O2W [Fm-3m], at 15 GPa by MS2 -> average DOS within approximately ±0.2 eV of the Fermi level 1.402 states/eV per atom, average Fermi velocity 2.100 10⁵ m/s
Ti2AgAl3 [P3m1] by HSE06 -> average DOS within approximately ±0.2 eV of the Fermi level 0.430 states/eV per atom
AuCCrSc2 [P4/mmm], at 4 GPa by HSE12s -> average DOS within approximately ±0.2 eV of the Fermi level 0.364 states/eV per atom, spin polarisation in the vicinity of the Fermi level -32.80 %
AgIn2SnSr [I4mm] by PBEsol -> average DOS within approximately ±0.2 eV of the Fermi level 0.236 states/eV per atom, G_VRH 20.97 GPa, Young's modulus (Voigt–Reuss–Hill average) 55.35 GPa, elastic stiffness coefficient c11 65.48 GPa, elastic stiffness coefficient c12 47.95 GPa, elastic stiffness coefficient c13 33.76 GPa
Bi2HgInP2 [Pm] by LDA -> average DOS within approximately ±0.2 eV of the Fermi level 0.396 states/eV per atom
BiSbSe5Sn2 [R3m] by LDA -> average DOS within approximately ±0.2 eV of the Fermi level 0.118 states/eV per atom
As2GePb [I-42d], on the lattice of CdGeAs2 by r2SCAN -> average DOS within approximately ±0.2 eV of the Fermi level 0.320 states/eV per atom
Al3Pt2Ru2Ti [P4mm] by HSE06 -> average DOS within approximately ±0.2 eV of the Fermi level 0.210 states/eV per atom
AlPt3 [P-6m2], on the lattice of Au3Al by r2SCAN -> average DOS within approximately ±0.2 eV of the Fermi level 0.528 states/eV per atom, unscreened plasma energy averaged over polarisation directions 5.657 eV, in-plane Drude plasma frequency 6.028 eV, Drude ħω_p (c-axis component) 4.831 eV, bulk resistivity × MFP, directional mean 9.875 10⁻¹⁶ Ω m², in-plane ρ0 × λ (⊥ c) 8.078 10⁻¹⁶ Ω m²
Au5Mn [Cmmm] by LDA -> average DOS within approximately ±0.2 eV of the Fermi level 0.423 states/eV per atom, spin polarisation in the vicinity of the Fermi level -26.08 %, maximum spin magnetic moment on a single atom 3.909 μB
As2W [C2/m], +1% biaxial strain in the (001) plane, other dimensions held by optB86b-vdW -> average DOS within approximately ±0.2 eV of the Fermi level 0.412 states/eV per atom
ScHf3Zr2 [P-62m] by PBEsol -> average DOS within approximately ±0.2 eV of the Fermi level 0.657 states/eV per atom, G_VRH 54.05 GPa, Young's modulus (Voigt–Reuss–Hill average) 137.2 GPa, elastic stiffness coefficient c11 173.6 GPa, elastic stiffness coefficient c12 54.79 GPa, elastic stiffness coefficient c13 63.37 GPa
SeSn [P3m1], -2.4% biaxial strain in the (0001) plane by LDA -> average DOS within approximately ±0.2 eV of the Fermi level 0.074 states/eV per atom
B2TiV [Amm2], at 10 GPa by SOGGA11 -> average DOS within approximately ±0.2 eV of the Fermi level 0.474 states/eV per atom, average Fermi velocity 3.586 10⁵ m/s
Ti2W3 [R-3m], +3% biaxial strain in the (0001) plane, other dimensions held by LDA -> average DOS within approximately ±0.2 eV of the Fermi level 1.200 states/eV per atom, energy difference ΔE with respect to the unstrained lattice 41.35 meV/atom, mean in-plane normal stress in the tension-positive convention 13.97 GPa
Ti3VC2As2 [P3m1], on the lattice of Ti3VC2Sb2 by MS1 -> average DOS within approximately ±0.2 eV of the Fermi level 0.468 states/eV per atom